Computed values

With vdW-DF2, we obtain for BaPb₂Te₃ [P-3m1] a formation enthalpy of -1.00 eV/atom.